DFT results

Crystal  Symmetry  Case  Theory  Remark  Result
VMnSi4  P6_422  -  r2SCAN  -  net spin moment 0.0 μB per atom
K3SnCl5  P2_1/c  -  r2SCAN  -  density ρ 2.56 g/cm^3; energy relative to competing phases 36 meV per atom; cohesive energy (E_coh) 3.22 eV/atom
Li3BiMg2O6  Fddd  -  r2SCAN+rVV10  -  electron effective mass 0.67 m₀
CsNb3Sn5  P6/mmm  -  r2SCAN+rVV10  -  ΔHf -0.2 eV/atom
CaNiGa  P4/nmm  -  r2SCAN  -  shear modulus 28 GPa; modulus of elasticity in tension 72 GPa
Ti15Mo5N19  P4/m  -  r2SCAN  -  ΔHf -1.6 eV/atom
Cs2CaCl4  I4/mmm  -  HSEsol  -  theoretical band-gap energy 6.4 eV
Mg3In2Sn3As8  P-42m  -  r2SCAN+rVV10  -  bulk modulus B0 55 GPa
La3CrRu9Rh2As36  P-3  -  r2SCAN  the magnetic order is undecided  net spin moment 0.1 μB per atom
La3Y2Ge3(10-10) surface  P6_3/mcm  -  r2SCAN  -  surface formation energy 0.9 J/m²
Sc3CH3F8  Cm  -  HSE06  -  theoretical band-gap energy 4.7 eV
BaLa2In2O7  P42/mnm  neutral O vacancy, O-rich  HSE06  -  energy of formation 4.0 eV
ScRu2Ga  Fm-3m  -  r2SCAN  -  net spin moment 0.0 μB per atom
Mg2AsN3  Cc  -  HSE06  -  theoretical lowest direct bandgap 3.88 eV; bandgap calculated with spin–orbit coupling (SOC) 3.85 eV; density ρ 3.83 g/cm^3; energy relative to competing phases 58 meV per atom
Ta3Co4Zn  R-3m  -  r2SCAN  -  average volume per atom 14 Å³ per atom
ZnGa2GeN4(112) surface  I-42m  -  r2SCAN  may be polar  surface formation energy 2.5 J/m²
Na3LiNiSn4O12  P2/m  -  r2SCAN  -  ΔHf -1.7 eV/atom
HfGeO4  I41/a  interstitial H  the study of a defect (r2SCAN, against HSE06's band edges)  -  defect formation energy for a midgap Fermi level, minimized over the allowed atomic chemical potentials 1.47 eV
Ca2PN3  Cmce  -  DD-RSH-CAM  -  theoretical smallest vertical gap relative to the band gap Eg, both from DD-RSH-CAM 0.04 eV
CaMgPCl  P-3m1  (0001) surface  r2SCAN  -  surface formation energy 0.0 J/m²
NbTe2  R-3c  -  r2SCAN+D4  -  bulk modulus B0 27 GPa
Ti2TaNbAu2N2(001) surface  P2_1/m  -  r2SCAN  -  adsorption energy of the undissociated H2O molecule with the r²SCAN meta-GGA -0.30 eV
Y5AgCdBi  Fmmm  -  r2SCAN  -  density ρ 6.45 g/cm^3; energy relative to competing phases 13 meV per atom; cohesive energy (E_coh) 3.81 eV/atom; total DOS at the Fermi energy 0.51 per eV per atom
ZnTaNbO6  P2_12_12  -  r2SCAN  -  shear modulus 71 GPa; modulus of elasticity in tension 186 GPa
Ti12O23(O2)  Cm  -  r2SCAN  -  bulk modulus B0 192 GPa
Ba16Ag15SiSb15Te  Amm2  -  HSEsol  -  theoretical band-gap energy 0.0 eV
HgZnBeTe3(110) surface  Pmn2_1  -  r2SCAN+rVV10  -  surface formation energy 0.4 J/m²
BaV(PO4)2  C2/m  element: Li  the filling of voids (a learned potential's choice of filling)  -  lithium atoms accommodated per host formula unit 1
CuSi2O5  P2/m  -  r2SCAN+U+rVV10  -  density ρ 3.63 g/cm^3; energy relative to competing phases 61 meV per atom
Cu2Cd3Ge2S8  P-4  -  r2SCAN  -  ΔHf -0.5 eV/atom
NdEuNi4  F-43m  interstitial H  r2SCAN  4f moments left out  Eb of one added H atom 0.36 eV; relaxation volume Ω_rel of an interstitial hydrogen atom 4.8 Å3; H-induced change in net cell magnetic moment (one atom added) 0.40 Bohr magnetons
Sr10Fe5WMo4O30  P-1  -  r2SCAN+U  -  first-step weight loss due to O2 release 3.9 %